DFT results

Compound, Space group, Method, Result, experiment
rhombohedral barium orthoborate (Ba3(BO3)2), "R-3c, rhombohedral", DFT-r2SCAN, dE_g/dP 107 meV/GPa; calculated band gap volume deformation potential -5.64 eV; calculated V(∂Eg^dir/∂V) -6.49 eV; bulk modulus of elasticity 52.7 GPa, -
type-I clathrate Sn, Pm-3n, DFT-r2SCAN, enthalpy of formation 0.04 eV per atom, "Sn (grey, Fd-3m): formation enthalpy = -2.1 kJ/mol (298 K)"